Simulation summary

| Crystal | Space group | System | Theory | Remark | Result |
|---|---|---|---|---|---|
| RuPdSi2 | P21 | - | DFT-LDA | doubtful: it includes the strain energy of another functional's geometry | formation energy -0.64 eV/atom |
| gamma-HMnO2 | - | pressure: 8 GPa | MS2 | - | highest spin moment of any atom 3.507 Bohr magnetons |